Computed values

Compound, Symmetry, Case, Theory, Remark, Result
VOF, P21/c, -, PBEsol, -, distance from oxygen to the closest atom in its first coordination shell 1.988 Å; first-shell O bond distance (max.) 2.036 Å
RuCoAl₂, "P4/mmm, #123", constrained to the RuRhAl₂ lattice, vdW-DF-cx, -, net magnetization 0.00 Bohr magnetons per atom
Ge₅HfN₈, "I4̄, #82", -, optB88-vdW, doubtful: it includes the strain energy of another functional's geometry, heat of formation -0.28 eV/atom
WMo3N4, P63mc, -, AM05, -, N(E) within ~0.4 eV of E_F 0.394 states/eV per atom
stannite copper cadmium tin selenide, "I4̄2m, #121", -, PET-OMat-S (machine-learned potential), -, heat of formation -0.37 eV/atom
SrCaSn2O6, Fm-3m, -, r2SCAN, -, cell volume per atom 13.2 A^3/atom
Li₄Mn₅Sb₃O₁₆, "Cm, #8", -, r2SCAN, -, net magnetization 0.79 Bohr magnetons per atom
zinc thiogallate (ZnGa₂S₄), -, two-dimensional crystal, PBEsol, -, ionization potential 5.22 eV
Al2NP, P3m1, -2.4% biaxial strain in the (0001) plane, PBEsol, -, cell volume per atom 14.5 A^3/atom
Sr₂ZrPbO₆, "P4/mmm, #123", -, SevenNet-l3i5 (machine-learned potential), -, heat of formation -2.40 eV/atom
PtMg₂, "Fm3̄m, #225", -, PBE, -, frequency of the lowest Γ-point optical mode (negative values denote imaginary frequencies) 192.8 cm⁻¹
Ti₂SiN, "R3̄m, #166", -, PBE, -, N(E) within ~0.2 eV of E_F 0.671 states/eV per atom; ⟨v_F⟩ 4.005 10⁵ m/s